DFT results

## CeSI (001) surface (Pbca, No. 61), 11.1 Å film
GGA-PBEsol results
surface formation energy: 0.6 J m-2

## Zr2IBr5 (Amm2, No. 38), S substituting for I (SI), 1 in 4
r²SCAN+D3(BJ) results
energy of substitution: -0.5 eV

## 1T-ZrTe2, Re substituting for Zr (ReZr), 1 in 9
r²SCAN+rVV10 results
remark: doubtful: it includes the strain energy of another functional's geometry
energy of substitution: 4.3 eV

## beta-Si3N4, Cd substituting for Si (CdSi), 1 in 18
PBE0 results
calculated largest energy gap near the Fermi level: 4.136 eV
calculated energy gap between occupied and unoccupied states: 1.383 eV
net spin magnetization integrated over the cell: 2 μ_B
maximum atom-resolved spin moment: 0.511 μ_B
experimental value: undoped Si3N4 (amorphous): band gap 5.0 eV (stoichiometric)